When a free-standing (010) slab of polar orthorhombic (Pca21) Hf0.5Zr0.5O2 with 6 cation layers (polar axis c, Hf and Zr in alternate planes, 2×1 cell, bare, doped with 1 Si for Hf per 53 Å² cell, dopants in the middle layers) is calculated with PBEsol on r²SCAN+rVV10 geometries (remark: not checked against measurements), the Si dopant formation energy with α-cristobalite as the source and m-HfO2 as the sink is 0.693 eV per Si and the absolute value of the change in the vacuum potential jump on dopant incorporation is 0.17 eV.